When the reaction Ti(CH3)Cl3* → Ti(CH3)Cl2* + Cl* on Si-terminated C54-TiSi2(111) is calculated with r2SCAN+rVV10//rev-vdW-DF2 (remark: the same calculation in rev-vdW-DF2 missed its lab check), the activation energy from the adsorbed reactant is 0.80 eV and the apparent activation energy relative to the gas-phase reactant is -0.29 eV.

When the reaction C2H2* → CHC* + H* on Mo(321) is calculated with r2SCAN+rVV10//rev-vdW-DF2 (remark: the same calculation in rev-vdW-DF2 missed its lab check), the activation energy from the adsorbed reactant is 0.75 eV and the apparent activation energy relative to the gas-phase reactant is -3.43 eV.

We ran RPBE//rev-vdW-DF2 on the TaN(10-11) surface reaction Ta(NH)F2* → TaNF2* + H* (ε phase, N-terminated slab) and found that its activation energy from the adsorbed reactant is 1.03 eV.

We ran r2SCAN+rVV10//rev-vdW-DF2 on the reaction Ru(CH2CHCHCH2)(PhEt)* → Ru(PhEt)* + CH2CHCHCH2* on Ru(0001) precovered with 7.5 NH per nm² (1.59 nm² cell, PhEt: ethylbenzene) (remark: the same calculation in rev-vdW-DF2 missed its lab check on clean surfaces' barriers; a lower path may have been missed; only an estimate, as no saddle converged) and found that its activation energy from the adsorbed reactant is 1.72 eV and its apparent activation energy relative to the gas-phase reactant is 0.14 eV.